r2SCAN gives Cr₃Pt₅ in No. 65 a formation energy per atom of -0.4 eV per atom.
r2SCAN+rVV10 gives B5H9 in I4mm a formation energy per atom of 0.0 eV per atom.
r2SCAN+rVV10 predicts that Gd₂NBr₃ in No. 2 has a formation energy per atom of -2.1 eV per atom.
r2SCAN predicts that Ti4V3 in P21/m has a formation energy per atom of 0.0 eV per atom.
r2SCAN gives TiCoRhCu in Pmmm a formation energy per atom of -0.4 eV per atom.
r2SCAN gives CaCuP₂O₇ in No. 2 a formation energy per atom of -2.4 eV per atom.
r2SCAN+rVV10 predicts that HoInSnCl₆ in No. 149 has a formation energy per atom of -1.8 eV per atom.
r2SCAN+rVV10 gives Co5RhTe12 in C2/m a formation energy per atom of -0.2 eV per atom.
r2SCAN+rVV10 gives CsAsSe₂ in No. 14 a formation energy per atom of -0.8 eV per atom.
r2SCAN+U predicts that PtCr₂O₆ in No. 58 has a formation energy per atom of -1.6 eV per atom.
r2SCAN+rVV10 predicts that C₁₂H₁₄N₂O₃S₃ in No. 2 has a formation energy per atom of -0.2 eV per atom.
r2SCAN predicts that Sc₂Pt₄GaSn in No. 38 has a formation energy per atom of -1.0 eV per atom.
r2SCAN gives Ti₆CoRh₅ in No. 65 a formation energy per atom of -0.7 eV per atom.
r2SCAN+rVV10 gives K2Pu2Br7 in Cmmm a formation energy per atom of -1.9 eV per atom.
r2SCAN+rVV10 predicts that Nb3SeBr3Cl4 in P3m1 has a formation energy per atom of -1.4 eV per atom.
r2SCAN predicts that SrCr₆Ge₆ in No. 38 has a formation energy per atom of -0.1 eV per atom.
r2SCAN gives Co₃Zn₂Ge in No. 12 a formation energy per atom of 0.0 eV per atom.
r2SCAN+rVV10 predicts that CrO3 in Amm2 has a formation energy per atom of -1.6 eV per atom. Experimentally, CrO3 (Ama2) has a formation enthalpy of -578 kJ/mol (298 K).
r2SCAN+rVV10 predicts that C₂₂H₁₃ClN₂ in No. 2 has a formation energy per atom of 0.1 eV per atom.
r2SCAN gives Mg₆InSn₁₂ in No. 148 a formation energy per atom of 0.1 eV per atom.
r2SCAN+rVV10 gives CsLiTcI₆ in No. 149 a formation energy per atom of -0.8 eV per atom.
r2SCAN gives NbW in No. 65 a formation energy per atom of 0.0 eV per atom.
r2SCAN+rVV10 gives CdSbI in No. 11 a formation energy per atom of -0.3 eV per atom.
r2SCAN predicts that MnFeIr₆ in No. 123 has a formation energy per atom of -0.2 eV per atom.